Computed values

crystal & space group & method & remark & magnetic moment per atom [μB per atom] \\
\hline
Mg$_{4}$As$_{2}$Te & Fd$\bar{3}$m, No. 227 & r2SCAN & - & 0.0 \\
MoFe$_{17}$NiAs$_{10}$ & P2, No. 3 & r2SCAN & the magnetic order is undecided & 1.6 \\
Ca$_{2}$Hf$_{7}$O$_{16}$ & P$\bar{3}$1c, No. 163 & r2SCAN & - & 0.0 \\
IrO$_{2}$H & R$\bar{3}$m, No. 166 & r2SCAN & - & 0.0 \\
MgAl$_{2}$MoTe$_{2}$S$_{4}$ & R3m, No. 160 & r2SCAN+rVV10 & - & 0.0 \\
Ca$_{2}$AgCd$_{3}$As$_{4}$ & P$\bar{3}$m1, No. 164 & r2SCAN & - & 0.0 \\
Li$_{5}$Zr$_{6}$PtCu$_{24}$ & P$\bar{4}$m2, No. 115 & PBEsol & - & 0.0 \\
α-ZnP$_{2}$ & - & r2SCAN & - & 0.0 \\
Ti$_{16}$Ru$_{15}$Cu & Fm$\bar{3}$m, No. 225 & r2SCAN & - & 0.0 \\
GaTi$_{6}$VO$_{16}$ & Pm, No. 6 & r2SCAN+rVV10 & - & 0.0 \\
Sr$_{3}$Au$_{2}$ & R$\bar{3}$, No. 148 & r2SCAN+rVV10 & - & 0.0 \\
CoSiN$_{2}$ & I$\bar{4}$2d, No. 122 & HSE06+D3 & - & 0.0 \\
Ir$_{2}$BeSi & Fm$\bar{3}$m, No. 225 & r2SCAN & - & 0.0 \\
AgGaS$_{2}$ & Pna2$_{1}$, No. 33 & r2SCAN+rVV10 & - & 0.0 \\
Na$_{2}$Mg$_{2}$Zr$_{8}$Cd$_{3}$N$_{4}$ & P3m1, No. 156 & r2SCAN & - & 0.0 \\
Rb3InSb2 & Ibam & r2SCAN+rVV10 & - & 0.0 \\
V7Ge4 & P63/mmc & r2SCAN & - & 0.0 \\
Lu$_{7}$As$_{3}$Se$_{6}$ & P$\bar{3}$1m, No. 162 & r2SCAN & - & 0.0 \\
LaYSe$_{3}$ & Cmcm, No. 63 & r2SCAN+rVV10 & - & 0.0 \\
ScIrMo$_{6}$O$_{16}$ & Immm, No. 71 & r2SCAN+U & the magnetic order is undecided & 0.4 \\
BaNd$_{2}$Co$_{2}$Si$_{2}$ & I4/mmm, No. 139 & r2SCAN+rVV10 & 4f moments left out & 0.0 \\
InAl$_{11}$Sb$_{12}$ & Pmn2$_{1}$, No. 31 & r2SCAN+rVV10 & - & 0.0 \\
Na$_{2}$SrGeS$_{4}$ & Fmm2, No. 42 & HSEsol & - & 0.0 \\
CaPt8 & I4/mmm & r2SCAN & - & 0.0 \\
TiTa$_{2}$Ru$_{8}$Al$_{7}$ & Cmmm, No. 65 & r2SCAN & - & 0.0 \\
BaNbReO$_{7}$ & R$\bar{3}$, No. 148 & r2SCAN & - & 0.0 \\
Nb(SeO$_{3}$)F$_{3}$ & R$\bar{3}$, No. 148 & r2SCAN+rVV10 & - & 0.0 \\
Ni$_{3}$Ga$_{2}$Si$_{3}$ & R$\bar{3}$m, No. 166 & r2SCAN & - & 0.0 \\
MgGa$_{2}$Se$_{4}$ & P2/m, No. 10 & r2SCAN+rVV10 & - & 0.0 \\
La3YS6 & P21/m & r2SCAN+rVV10 & - & 0.0 \\
La$_{4}$PaNb$_{10}$Al$_{20}$ & I4/m, No. 87 & r2SCAN & - & 0.0 \\
BaSrSb$_{2}$O$_{6}$ & R3, No. 146 & r2SCAN & - & 0.0 \\